Computed values

crystal; space group; system; method; remark; result
α-cristobalite SiO2(101) with 4.9 single silanols per nm²; -; "reaction O-SiMe3* + H → O-SiMe2(CH2)* + H2 (hydrogen abstraction by a radical; following O-H* + SiMe3(NMe2) → O-SiMe3* + HNMe2; the grafted Si is bonded to one O of the surface), 1.63 nm² cell"; RPBE//r2SCAN+rVV10; not checked against measurements; "Ea from the adsorbed state 0.25 eV; TS energy vs. separated reactants 0.29 eV; barrier for the back reaction of the adsorbed products 0.47 eV; maximum uphill energy along the full pathway through desorption, from any state to any later one 0.29 eV"
amorphous InGaZnO4 of low density (4.75 g/cm³); -; "Zn atom (neighbours O at 1.96, 1.97, 1.99 and 2.02 Å; nearest metal In at 2.96 Å; 2.57 Å from the defect) at interstitial H (charge +1; as a hydroxyl; nearest metals Zn at 2.6 Å, Zn at 2.6 Å and In at 3.1 Å)"; r2SCAN ΔSCF; "not checked against measurements; a learned potential made the glass; without the cell's charged background, about 0.2 eV higher per unit of positive charge"; core-electron binding energy shift ΔCEBE of Zn 2p from the Zn mean in the defect-free film -0.20 eV
gaseous Si(O)MeCl⁻; -; doublet, anion of: chloro(methyl)oxosilicon; ωB97X-D3(BJ); -; "zero-point energy 1.117 eV; lowest normal-mode frequency (harmonic) 166 cm^-1; harmonic wavenumber of the highest-frequency mode 3136 cm^-1"
baddeleyite-type HfO2; -; migration of the In interstitial, path: the lowest for long-range travel within one plane, charge +3; DFT (r2SCAN); "a rival form or path lies close; not checked against measurements"; "lowest principal value of the migration dipole tensor, P_saddle − ⟨P_ground⟩ with the ground state averaged over its orientations (positive when it dilates the lattice) 3.1 eV; intermediate principal component of the activation elastic dipole, saddle point minus orientation-averaged ground state (positive if it expands the crystal) 11.2 eV; ΔP_max, largest principal elastic dipole of the transition state after subtracting the orientation-averaged ground-state dipole (positive for dilatation of the crystal) 20.6 eV"
the reaction CH3CH(CH3)NC(CH3)NC(CH3)2O* → CH3CH(CH3)NC(CH3)N* + CH3C(CH3)O* on Cu(111); -; -; harmonic transition-state theory on rev-vdW-DF2; this method missed its lab check on barriers; "log10 of the forward rate constant in s⁻¹ at 200 °C 5.5; log10 of the forward rate constant in s⁻¹ at 300 °C 6.9; log10 of the forward rate constant in s⁻¹ at 400 °C 7.9; log10(k_rev/s⁻¹) at 300 °C, per site at unit coverages 6.0"
ordered Sc0.125Al0.875N; Cm; Mg in an interstitial position, an ordered alloy; DD-RSH-CAM; "a lower state may be missing; the carriers may be the host's own; this method missed its lab check on levels"; "E_ZPL (hole capture, initial charge +1) 5.21 eV; structural relaxation energy after a defect of charge +1 captures a hole 1.17 eV; mean phonon energy Eph for capture of a hole by the +1 charge state 74 meV; lower-bound Huang-Rhys factor for capture of a hole by the defect with charge +1 15.9; classical barrier for nonradiative hole capture in charge state +1 3.46 eV; emission peak energy for radiative hole capture in charge state +1 4.03 eV"
the reaction Mo((CH3)3CN)2(N(CH3)2)2* → Mo((CH3)3CN)2(CH3NCH2)(N(CH3)2)* + H* on Mo(110) precovered with 3.4 C2H5 per nm²; -; 1.75 nm² cell; r2SCAN+rVV10//rev-vdW-DF2; "the same calculation in rev-vdW-DF2 missed its lab check on clean surfaces' barriers; the layer rearranges into a higher form than its reference, and a lower one may exist"; "ETS − EIS, with the adsorbed reactant as initial state 0.50 eV; ETS − E(gas-phase reactant) -2.34 eV; change in apparent activation energy relative to the clean surface, both measured from the gas phase 2.49 eV"
amorphous Al2O3 with 7.2 OH per nm²; -; "reaction PhSH → SPh* + H* (by S-H scission; PhSH = benzenethiol), 1.11 nm² cell, gas at 10 Pa"; transition-state theory on rev-vdW-DF2//r2SCAN+rVV10; "this method missed its lab check on sticking probabilities; one patch of a glass that a learned potential made; the product can fall back, so it assumes a further step that takes 1 s; the slab has a lower form; with estimated vibrations"; "log10 of the net rate per site in s⁻¹ at 150 °C, for this reaction in the absence of competing ones -6.1; log10 of the net rate per site in s⁻¹ at 250 °C, for this reaction in the absence of competing ones -7.9; log10 of the net rate per site in s⁻¹ at 350 °C, for this reaction in the absence of competing ones -9.1; log10 of the net rate per site in s⁻¹ at 450 °C, for this reaction in the absence of competing ones -9.9"
amorphous In-Ga-Zn oxide (In:Ga:Zn = 1:1:2); -; "O atom (bonded to 1 In and 3 Zn; 3.68 Å from the defect) at interstitial H (charge -1; as a hydroxyl; nearest metals In at 2.5 Å, In at 2.6 Å, Zn at 2.6 Å, Zn at 2.8 Å and In at 2.9 Å)"; HSE06 on r2SCAN geometries; "such values missed their lab check; a learned potential made the glass; metals trap two of the electrons, and in HSE06 such forms are almost never as stable as charge +1"; ¹⁷O quadrupolar coupling constant C_Q 4.84 MHz
gas-phase dissociative ionization e⁻ + HfCp2 → HfCp + Cp⁺ + 2 e⁻; -; -; B2GP-PLYP-D3(BJ)//ωB97X-D3(BJ); "not checked against measurements; a ground state's spin is unsure; spin-contaminated"; thermodynamic threshold (T = 0 K) 12.96 eV
monoclinic ZrO2; -; Ti-on-Zr substitution, charge +2, spin 1, about C1 symmetry, nucleus: Zr with 7 O at 2.02 to 2.33 Å, 2.33 Å from the atom with the most spin; DD-PBE0 on HSE06 geometries; a lower, rearranged state exists; Voronoi spin population of the atom -0.020 electrons
gas-phase reaction MoH4 → MoH3 + H; -; -; a collision-limit estimate on PBE0-D3(BJ); not checked against measurements; "log10 k∞ (s⁻¹), upper bound, 200 °C -8.7; log10 k∞ (s⁻¹), upper bound, 300 °C -4.2; log10 k∞ (s⁻¹), upper bound, 400 °C -1.0"
the reaction Al(N(CH3)2)Br* → AlBr* + N(CH3)2* on Al-terminated γ-TiAl(110); -; -; harmonic transition-state theory on r2SCAN+rVV10//rev-vdW-DF2; "the same calculation in rev-vdW-DF2 missed its lab check on barriers; the slab's lower magnetic state isn't used"; "log10 of the forward rate constant in s⁻¹ at 200 °C 2.7; log10 of the forward rate constant in s⁻¹ at 300 °C 4.6; log10 of the forward rate constant in s⁻¹ at 400 °C 5.9; log10(k_rev/s⁻¹) at 300 °C, per site at unit coverages 8.5"
gaseous (tert-butyl)tris(dimethylamido)tin (Sn(tBu)(NMe2)3); -; "C atom (bonded to 3 H and C; one of 3 alike), isolated molecule"; RPBE ΔSCF on r2SCAN+rVV10 geometries; -; "C 1s core-electron binding energy (CEBE) relative to vacuum after calibration to a single measured line 290.27 eV; carbon 1s core-electron binding energy shift (ΔCEBE) from C bonded to 4 H in gaseous CH4 -0.57 eV"
bare Si(001) slab with the (2×1) reconstruction; -; band of the symmetric Si-H stretch of SiH3 bonded to Ge (one mode per cell) at the reacting site after the step SiH4(g) → SiH3* + H* (at neighbouring atoms of two dimers in one row (bare Si and bare Ge)), 2.4 nm² cell; DFT (PBEsol); "not checked against measurements; the product may have lower forms"; per-cell infrared absorption intensity for light polarized normal to the surface 18 km/mol
a-Si3N4 with 4.3 NH2/nm² and 4.3 NH/nm²; -; "reaction N-[C2H6ClSi]* + Hf(NMe2)4 → N-Hf(NMe2)3* + [C2H6ClSi]NMe2 (Hf(NMe2)4 = tetrakis(dimethylamido)hafnium) at a full inhibitor layer of dichlorodimethylsilane (bound by SiMe2Cl2 + H* → SiC2H6Cl* + HCl; 2.6 per nm²), less one molecule per cell,, 1.16 nm² cell"; rev-vdW-DF2//r2SCAN+rVV10; "not checked against measurements; its edge-sharing tetrahedra may be unusually reactive; one patch of a glass that a learned potential made; the slab has a lower form"; "reaction energy with the products still adsorbed, referenced to the separated reactants 1.85 eV; ΔE, separated reactants → separated products 0.00 eV"